Compound; Space group; Case; Theory; Result
Sn2S2SeTe; P3m1; -; PBE+D3(BJ); "unit-cell parameter a 3.791 Å; lattice parameter c 12.19 Å"
Li4SiCPN3; Amm2; -; vdW-DF-cx; directionally averaged hole effective mass (harmonic mean) 0.881 m0
indium gallium arsenide InGa2As3; P21; point defect Ge_Ga (site 1 of 2), 1 in 8; GGA-PBEsol; "unit-cell parameter a 4.140 Å; length of lattice vector b 6.727 Å; lattice parameter c 10.89 Å; average nearest-neighbor distance at the 4-coordinate dopant site 2.512 Å; volumetric strain based on volume per atom 0.682 %"
4H-Ge; -; (0001) surface, 19.7 Å film, hydrogen-capped; PBE0; E_vac − E_VBM 4.87 eV